First-principles data

DFT (PBEsol) run on intermetallic Eu₅Bi₃ (P6₃/mcm), scandium-on-europium substitution (8-fold site), 1/20 substitution finished: density of states within about 0.4 eV of the Fermi level = 3.760 states/eV per atom, spin polarisation near the Fermi level = 97.14 %, net spin moment of the cell = 138 μB, largest spin moment on one atom = 7.043 μB
vdW-DF-cx run on Al₂IrTi(100) surface (I4̄m2, tetragonal), 7.8 Å thin film finished: density of states within about 0.2 eV of the Fermi level = 0.511 states/eV per atom
HSE06 hybrid DFT run on ZrNiAl-type AlPdGd(101̄0) surface, 18.5 Å thin film finished: calculated band gap = 0.00 eV
r2SCAN meta-GGA run on In3GaTe2S2 (Pm) finished: mean electron mass = 0.16 m_e
r2SCAN meta-GGA run on Ca3Ni2Ga4 (C2/m) finished: lattice constant a = 10.74 Å, lattice constant b = 4.280 Å, lattice constant c = 8.166 Å, density = 4.699 g/cm³, mean distance to the nearest neighbour = 2.606 Å, β of the conventional cell = 103.5 °
r2SCAN meta-GGA run on Ir4Rh3 (I4/mmm) finished: lattice constant a = 2.710 Å, lattice constant c = 26.84 Å, density = 18.16 g/cm³, mean distance to the nearest neighbour = 2.701 Å, shortest distance between two atoms = 2.696 Å
r2SCAN meta-GGA run on AlVF₅ (Immm, orthorhombic) finished: volume = 11.9 Å³/atom
r2SCAN meta-GGA run on HfIn₂SiO₇ (Cm, monoclinic) finished: mean electron mass = 0.42 m_e
r2SCAN+SOC run on Sc4Pt2AgCu (R-3m) finished: density of states within about 0.4 eV of the Fermi level = 0.605 states/eV per atom
SevenNet-l3i5 (machine-learned potential) run on AlGa₃N₃As (Cm, monoclinic), neutral Fᵢ, pure-element reservoirs, 32-atom supercell finished: defect formation energy = -2.61 eV
r2SCAN+rVV10 run on In2SSe2 (C2/m) finished: volume = 27.1 Å³/atom
GW (G₀W₀@PBEsol) run on CsLiI2 (P4/nmm), (100) surface, 11.0 Å film finished: calculated smallest direct gap = 6.354 eV